1. Zn vacancy decorated with 2 H near the a-HfO2/a-InGaZn4O7 heterointerface, at a depth of 2.2 Å in amorphous InGaZn4O7 from interface 1: TASK (remark: one site in one model; the glass itself may hold the carrier; the passivant doesn't stay bonded at the defect; the defect moves or rebonds away from this site; includes a wider rearrangement of the stack; the same calculation in HSE06 missed its lab check) thermodynamic transition level ε(+3/0) relative to the valence band maximum of amorphous InGaZn4O7 0.38 eV
2. V_O + 2 H near the a-Al2O3/a-InGaZn4O7 interface, at a depth of 0.2 Å in amorphous Al2O3 from interface 1: TASK (remark: one site in one model; one charge is only metastable; its depth differs with its charge; the same calculation in HSE06 missed its lab check) thermodynamic transition level ε(+2/+1) relative to the valence band maximum of amorphous InGaZn4O7 4.12 eV